compound	space group	functional	volume [Å³/atom]
Mg1 Sb1 Y1	I4/mmm	r²SCAN+rVV10	25
Ba3 Fe1 O7 Sb1	I4mm	r²SCAN+U	15